Computed values

With r2SCAN+rVV10, we obtain for a C atom (in C2H5Al; bonded to 2 H and Al, and to 3 Ta of the surface) of reacted AlMe3 (split into C2H5Al (on Ta), H (on Ta) and CH3 (on Ta)) on bare (110)-oriented tantalum surface (adsorbed at an areal density of 0.81/nm²) (remark: other products may be lower) a shortest bond length C-H of 1.09 Å, a longest bond length C-H of 1.15 Å, a bond length C-Al of 2.19 Å, a shortest bond length C-Ta (to the surface) of 2.17 Å, a longest bond length C-Ta (to the surface) of 2.49 Å and a height above the adsorbate-free surface's top heavy atom of 1.7 Å.